Simulation summary

Task: estimate the r2SCAN result for N-on-O substitutional defect near the amorphous Al2O3/amorphous InGa3Zn2O8 heterointerface (1.1 Å into the amorphous InGa3Zn2O8 from interface 1, at a site bonded to 2 Ga + 1 In) (remark: one site in one model; shallow levels aren't counted; includes a wider rearrangement of the stack; a more oxidized form may be more stable; its depth differs with its charge).
Answer: equilibrium charge state for E_F = E_VBM of a-InGa3Zn2O8 5 e and stable defect charge for the Fermi level at the bottom of the conduction band of amorphous InGa3Zn2O8 -1 e